Computed values

We ran r2SCAN on an In atom (bonded to 5 O; 3.34 Å from the defect) at an O vacancy holding one H (charge +1; as H on metal; the missing O was bonded to 3 In and 1 Ga; nearest metals In at 2.5 Å, In at 2.5 Å, In at 2.7 Å, Ga at 2.7 Å and In at 3.0 Å) in amorphous ternary oxide containing indium and gallium in a mole ratio of 1 to 1 (remark: not checked against measurements; a learned potential made the glass; includes a lasting rearrangement of the glass; without the cell's charged background, about 0.2 eV higher per unit of positive charge; with the core hole its sign may differ) and found that its initial-state In 1s binding-energy shift (relative to its element's mean in the defect-free film) is 0.27 eV and its initial-state In 1s binding-energy shift (relative to the same atom without the defect) is 0.56 eV.